Formula & Theory & Effective isotropic shear modulus μ [GPa] & Isotropic Young's modulus [GPa] & Poisson's ratio (polycrystalline average) & Single-crystal elastic constant C11 [GPa] & Single-crystal elastic constant C12 [GPa] & Single-crystal elastic constant C13 [GPa] \\
\hline
skutterudite rhodium triantimonide & HSE06 & 63.6 & 158 & 0.242 & 204 & 51.1 & 51.1 \\